First-principles data

## tetragonal Mn₄Pd₃Ni in P4/mmm
MACE-MPA-0 (machine-learned potential) results
remark: without LO-TO splitting
highest zone-center phonon: 238 cm-1

## BaAgSi6 in P4/mmm
DFT-HSE06 results
calculated band gap: 0.00 eV

## tetragonal ordered In₀.₂Ga₀.₄Al₀.₄P in I-4m2
DFT-HSE06 results
calculated band gap: 2.12 eV

## monoclinic ordered Hf₀.₇₅Zr₀.₂₅S₂ in C2/m
PET-OMAD-S+D3(BJ) (machine-learned potential) results
mean lattice thermal conductivity at 300 K: 3.340 W/(m K)
mean lattice thermal conductivity at 300 K with a single isotope of each element: 3.355 W/(m K)

## orthorhombic ScNbO₄ (scandium niobate) in Cmc2₁, +0.8% (001) biaxial strain
DFT-HSE06 results
remark: doubtful: two programs disagree under PBEsol
shortest distance from O to its first shell of neighbours: 1.783 Å

## hexagonal ordered Ti₂Ga₀.₅In₀.₅ in P-6m2
PET-MAD-S 1.6 (machine-learned potential) results
lowest optical phonon at the zone centre (negative if imaginary): 55.40 cm⁻¹

## tetragonal PdNi₂Sn in P4/mmm
DFT-PBEsol results
volume: 13.6 Å³/atom

## orthorhombic Cu₂SnS₃ (dicopper tin trisulfide) in Imm2, -1% (001) biaxial strain
PBEsol+D3(BJ) results
calculated band gap: 0.00 eV